Simulation summary

Q: What does DFT (PBEsol) give for SiGeAs2O [P21]?
A: The avg. NN distance (Si) is 1.655 Å and the avg. NN distance (Ge) is 1.847 Å.